Calculated properties

Calculations on the band of the Si-O stretch of OH bonded to Si (mixed with the motion of the slab's own bonds; 4 modes per cell) at the reacting site before the step O-H* + SiMe3(NC4H8) → O-SiMe2(NC4H8)* + CH4 on amorphous SiO$_2$ with a surface OH density of 4.1 nm⁻² (in-plane cell area of 1.5 nm²) with r2SCAN+rVV10 (remark: not checked against measurements; one small patch, and a learned potential made the glass) yield an IR intensity per cell with the field normal to the surface of 240 km/mol.
With r2SCAN+rVV10, we obtain for the band of the Ge-B stretch of BH2 bonded to two Ge (the higher in wavenumber of 2 such; one mode per cell) at the reacting site after the step BH3(g) → BH2* + H* (at the two atoms of one dimer (bare Ge and bare Ge)) on Si(001)-2×1 surface without adsorbates (in-plane cell area of 2.4 nm²) (remark: not checked against measurements; the product may have lower forms) an IR intensity per cell with the field normal to the surface of 0.1 km/mol.
Calculations on the band of the rock of NH2 bonded to two Hf (3 modes per cell) at the reacting site before the step N-H* + HfCl4 → N-HfCl3* + HCl on aminated monoclinic HfO$_2$(001) with 3.8 bridging NH$_2$ and 3.8 bridging OH per nm² (in-plane cell area of 1.1 nm²) with rev-vdW-DF2 (remark: not checked against measurements) yield an IR intensity per cell with the field normal to the surface of 1.6 km/mol.
Calculations on the band of the bend of NH bonded to two Si (mixed with the wag of NH2 bonded to Si; the lower in wavenumber of 2 such; one mode per cell) at the reacting site after the step N-H* + MoCl5 → N-MoCl4* + HCl on β-Si$_3$N$_4$(0001) with 6.0 NH$_2$/nm² and 6.0 NH/nm² (in-plane cell area of 1.5 nm²) with rev-vdW-DF2 (remark: not checked against measurements; other bonds also changed, which the equation doesn't show; the product may have lower forms; less sure, as it couples to atoms that were held) yield an IR intensity per cell with the field normal to the surface of 1.0 km/mol.